Computed values

BLYP run on ZrV₂MgO₆ in #146, Sn at the vanadium position (site 1 of 2), 1/8 substitution finished: net magnetic moment of the simulation cell (spin only) = 15 μB, largest local spin magnetic moment μ_spin = 1.988 μB
DFT (LDA) run on L21 AlRu₂Nb, Cr at the Al position, 1/8 substitution (remark: doubtful: it includes the strain energy of another functional's geometry) finished: substitution energy = 2.89 eV
DFT-HSE06 run on Nb₅Se₄ in #87, Ce at the Nb position (12-fold site), 1/15 substitution finished: substitution energy = 1.13 eV
DFT (LDA) run on Ga₃Pd₂Mg₂, thin (001)-oriented layer, thickness ≈ 12 Å, indices referred to the ordered cell finished: density of electronic states g(E) within roughly 0.2 eV on either side of the Fermi level = 0.363 states/eV per atom
DFT-r2SCAN run on ScPdGa in P-62m, (10-10) surface, 6.3 Å film finished: vacuum work function = 3.70 eV
r2SCAN+SOC run on LaZrGe in P4/nmm, neutral Zr-on-La antisite, 24-atom cell, from the pure elements (remark: doubtful: it includes the strain energy of another functional's geometry) finished: formation enthalpy = 0.60 eV
DFT-r2SCAN run on A15 Nb3Ge in Pm-3n, Ag substituting for Nb, 1 in 24 finished: density of electronic states g(E) within roughly 0.4 eV on either side of the Fermi level = 0.839 states/eV per atom
DFT-PBEsol run on CoRhMg₂Sb₂ in #15, Pb at the Sb position, 1/8 substitution finished: density of electronic states g(E) within roughly 0.4 eV on either side of the Fermi level = 0.579 states/eV per atom, spin polarization ratio near the Fermi energy = -1.30 %, net magnetic moment of the simulation cell (spin only) = 3.408 μB, largest local spin magnetic moment μ_spin = 0.798 μB
HISS run on CoPtGe, thin (010)-oriented layer, thickness t ≈ 9 Å (ordered-cell indices), Ru substitution at the outermost Co sites finished: total magnetic moment per atom = 0.58 Bohr magnetons per atom
r2SCAN+rVV10 run on YSi₃ in #139, Mn at the Y position (17-fold site), 1/8 substitution finished: density of electronic states g(E) within roughly 0.4 eV on either side of the Fermi level = 0.347 states/eV per atom, spin polarization ratio near the Fermi energy = -2.31 %, net magnetic moment of the simulation cell (spin only) = 4.054 μB, largest local spin magnetic moment μ_spin = 4.070 μB
DFT-r2SCAN run on Zr₅S₂ in #2, neutral Zr-on-S antisite, calculated in a cell of 28 atoms finished: density of electronic states g(E) within roughly 0.4 eV on either side of the Fermi level = 0.711 states/eV per atom
optPBE-vdW run on MoW₃C₄ in #187 finished: density of electronic states g(E) within roughly 0.2 eV on either side of the Fermi level = 0.165 states/eV per atom
HISS run on Y5Ir2Ga in Fmmm finished: density of electronic states g(E) within roughly 0.4 eV on either side of the Fermi level = 0.739 states/eV per atom
optB88-vdW run on Sr3Cu4Al2 in C2/m, (110) surface, 16.0 Å film finished: vacuum work function = 2.32 eV
TM run on NbAs2 in C2/m, Cr substituting for Nb, 10% Cr finished: net magnetic moment of the simulation cell (spin only) = 1 μB, largest local spin magnetic moment μ_spin = 1.690 μB
LDA (VWN) run on Ir₄Ru in #87 finished: calculated band-gap energy = 0.00 eV